Calculated properties

Q: What does r2SCAN+SOC give for n-type carriers in calcium gallium arsenide (Ca3Ga2As4) [Pnnm, #58] (remark: The undoped crystal's own electrons and holes change the coefficient by 10 μV/K or more up to 10¹⁹ per cm³ at 900 K, and the second set's often at heavier doping and lower temperature too. Those values hang on the gap, and on giving electrons and holes the same relaxation time. r2SCAN usually makes a gap too narrow. HSE06 gives these bands a gap of 0.77 eV)?
A: The peak τ-scaled power factor σS²/τ at 300 K is 12 ×10¹⁰ W/(m K² s), the peak τ-scaled power factor σS²/τ at 600 K is 26 ×10¹⁰ W/(m K² s) and the peak τ-scaled power factor σS²/τ at 900 K is 38 ×10¹⁰ W/(m K² s).